Calculated properties

Q: What does r2SCAN give for an isolated O impurity in hexagonal Tb₅ZrN₆ in #194?
A: The solution energy of O on the N site is -7.51 eV, the solution energy of O on the N site at saturation is -0.43 eV and the misfit volume of substitutional oxygen on the nitrogen sublattice is -2.1 Å³.